Computed values

- Pb<sub>2</sub>Ge<sub>2</sub>S<sub>3</sub>Te<sub>3</sub> (space group Cm): PBEsol density of states within about 0.4 eV of the Fermi energy 0.432 states/eV per atom
- HfVN<sub>2</sub> (hafnium vanadium nitride) (space group P3m1), neutral native nitrogen interstitial, (0001)-oriented, in-plane biaxial strain of +2.4%, supercell size 36 atoms: PBEsol density of states within about 0.4 eV of the Fermi energy 0.508 states/eV per atom
- A15 Mo<sub>3</sub>Ga, neutral gallium on the molybdenum site, periodic cell with 32 atoms: PBEsol density of states within about 0.4 eV of the Fermi energy 0.517 states/eV per atom
- Mo<sub>2</sub>Si<sub>3</sub>C<sub>5</sub> (space group Imm2): r²SCAN+rVV10 density of states within about 0.4 eV of the Fermi energy 0.309 states/eV per atom
- Zr (space group Cmcm), substitutional calcium dopant, 12.5% Ca doping, -1.5% biaxial strain in the (10-10) plane: r²SCAN+rVV10 (remark: doubtful: the average over energy may be far from the value at the Fermi level itself, and can even change the other way) density of states within about 0.4 eV of the Fermi energy 0.992 states/eV per atom
- HfCoNiSi<sub>2</sub> (hafnium cobalt nickel silicide) (space group C2/m), aluminum at the silicon position (next to 3 Co, 1 Ni and 1 Si), site fraction 1/12: PBEsol density of states within about 0.4 eV of the Fermi energy 0.625 states/eV per atom
- Ni<sub>3</sub>S<sub>4</sub> (nickel sulfide) (space group Fd-3m): PBE density of states within about 0.4 eV of the Fermi energy 0.574 states/eV per atom
- V<sub>2</sub>CoNiSi<sub>2</sub> (vanadium cobalt nickel silicide) (space group P-4m2): PBE (remark: doubtful) density of states within about 0.4 eV of the Fermi energy 0.727 states/eV per atom, spin polarization P close to the Fermi level 37.60 %
- perovskite-type LaRh<sub>3</sub>B: LAK (remark: doubtful) density of states within about 0.4 eV of the Fermi energy 0.543 states/eV per atom
- MnP-type CrAs: r2SCAN density of states within about 0.4 eV of the Fermi energy 0.440 states/eV per atom, spin polarization P close to the Fermi level 45.75 %, maximum site-projected spin moment 3.102 μ_B [lab value: ordered moment 1.7 μB (MnP type, for Cr, double helical order)]
- CdCuGe (cadmium copper germanide) (space group Ima2): PBEsol+D3(BJ) density of states within about 0.4 eV of the Fermi energy 0.347 states/eV per atom
- W<sub>2</sub>Ni<sub>3</sub>Si (tungsten nickel silicide) (space group P6<sub>3</sub>/mmc): PBEsol density of states within about 0.4 eV of the Fermi energy 0.948 states/eV per atom
- Sn3Ge (space group P-4m2), neutral Sn interstitial, under -1.6% of biaxial strain in the (001) plane, 32-atom cell: r2SCAN density of states within about 0.4 eV of the Fermi energy 0.226 states/eV per atom
- V6AlSb (space group Pm-3), neutral Al vacancy, 32-atom cell: PBE density of states within about 0.4 eV of the Fermi energy 1.333 states/eV per atom, net spin magnetic moment per cell 3.651 μ_B, maximum site-projected spin moment 0.135 μ_B
- intermetallic Mg<sub>5</sub>Pb (space group P-62m), tin at the magnesium position (next to 10 Mg and 2 Pb), site fraction 1/30: r2SCAN density of states within about 0.4 eV of the Fermi energy 0.390 states/eV per atom
- eta2-AlCu (space group C2/m): PBE density of states within about 0.4 eV of the Fermi energy 0.182 states/eV per atom
- Be4TiV (space group F-43m): PBEsol density of states within about 0.4 eV of the Fermi energy 0.647 states/eV per atom, spin polarization P close to the Fermi level -34.53 %, shear modulus (VRH average) 106.6 GPa, Young's modulus (Voigt–Reuss–Hill average) 255.4 GPa, elastic stiffness c11 282.9 GPa, elastic stiffness c12 69.61 GPa
- Rh (space group Fm-3m), neutral N interstitial, 27-atom cell: PBEsol density of states within about 0.4 eV of the Fermi energy 1.330 states/eV per atom
- ScNbS<sub>2</sub>Se<sub>2</sub> (space group P3m1), iodine at the selenium position (next to 3 Nb), site fraction 1/8: PBE+D3(BJ) density of states within about 0.4 eV of the Fermi energy 0.557 states/eV per atom
- Hf<sub>2</sub>Ti<sub>5</sub>N<sub>7</sub> (hafnium titanium nitride) (space group C2/m), carbon at the nitrogen position (site 4 of 4), doped with 14.3% carbon: r2SCAN density of states within about 0.4 eV of the Fermi energy 0.370 states/eV per atom
- C15 TiCo<sub>2</sub>, molybdenum at the titanium position, site fraction 1/8: PBEsol density of states within about 0.4 eV of the Fermi energy 1.447 states/eV per atom, spin polarization P close to the Fermi level -3.80 %, maximum site-projected spin moment 0.135 μ_B
- Li<sub>5</sub>ScN<sub>2</sub>Te (space group P4/mmm), neutral vacancy on the lithium sublattice (10-fold site), periodic cell with 36 atoms: LDA (remark: doubtful) density of states within about 0.4 eV of the Fermi energy 0.173 states/eV per atom
- NiAs-type FeTe (11-20) surface, d<sub>slab</sub> = 6.0 Å: PBEsol density of states within about 0.4 eV of the Fermi energy 1.210 states/eV per atom, spin polarization P close to the Fermi level -43.30 %, maximum site-projected spin moment 2.061 μ_B
- orthorhombic NiGe: PBE density of states within about 0.4 eV of the Fermi energy 0.342 states/eV per atom
- LaRhGe3 (space group I4mm), Sb substituting for Ge (5-fold site), 16.7% Sb: PBEsol density of states within about 0.4 eV of the Fermi energy 0.335 states/eV per atom
- intermetallic KLi<sub>3</sub> (space group Fm-3m): r2SCAN density of states within about 0.4 eV of the Fermi energy 0.580 states/eV per atom
- intermetallic Li<sub>2</sub>MgTl (space group Fm-3m): LDA (remark: doubtful) density of states within about 0.4 eV of the Fermi energy 0.293 states/eV per atom
- Co<sub>4</sub>SiGe (space group Pmc2<sub>1</sub>), iron at the cobalt position (next to 8 Co, 3 Ge and 2 Si), doped with 12.5% iron: PBEsol density of states within about 0.4 eV of the Fermi energy 1.041 states/eV per atom, spin polarization P close to the Fermi level -16.52 %, net spin magnetic moment per cell 3.739 μ_B, maximum site-projected spin moment 1.312 μ_B
- intermetallic TiRe<sub>2</sub> (space group P6<sub>3</sub>/mmc): LDA density of states within about 0.4 eV of the Fermi energy 1.124 states/eV per atom
- Ti3CoAl4 (space group P3m1), neutral Co-on-Ti antisite (site 2 of 3), 32-atom cell: PBEsol density of states within about 0.4 eV of the Fermi energy 0.902 states/eV per atom, spin polarization P close to the Fermi level -1.52 %, net spin magnetic moment per cell 1.589 μ_B, maximum site-projected spin moment 0.660 μ_B
- B20 CrSi: optB86b-vdW density of states within about 0.4 eV of the Fermi energy 0.996 states/eV per atom
- monoclinic Nb<sub>6</sub>C<sub>5</sub>, boron at the carbon position (site 1 of 3), doped with 6.67% boron: PBE density of states within about 0.4 eV of the Fermi energy 0.312 states/eV per atom